Task: estimate the LDA result for ordered Sn0.25Si0.75 (P3m1).
Answer: calculated band gap 0.0 eV

Q: What does r2SCAN give for N substituting for C in CSi7 (P-4m2) (1 in 4) (remark: doubtful)?
A: The substitutional energy is -0.4 eV.

Q: What does PBEsol+D3 give for a (100) slab of ordered Cd0.5Hg0.5Te (Pmn2_1) (9.2 Å film)?
A: The IP is 5.2 eV.

Task: estimate the r2SCAN result for B4ReRu (P-6m2).
Answer: near-Fermi-level density of states (DOS, window half-width ≈ 0.4 eV) 0.186 states/eV per atom

Q: What does PBEsol give for a neutral oxygen vacancy defect (Vac_O) (site 5 of 5) in NbO5Ta (Pm) (28-atom cell)?
A: The average outward movement of the atoms coordinating the defect site is 0.305 Å and the largest displacement magnitude among host-lattice atoms is 0.350 Å.

Task: estimate the PET-OMat-S (machine-learned potential) result for CoFeMnNi5 (P4/mmm).
Answer: B_0 141 GPa

Task: estimate the PET-OMat-S (machine-learned potential) result for a (110) slab of C3Ta2V (I4/mmm) (6.5 Å film).
Answer: E_surf 1.2 J/m²

Task: estimate the PET-OMat-S (machine-learned potential) result for ordered In0.25Ga0.75Sb (Amm2).
Answer: cell volume per atom 32 Å³/atom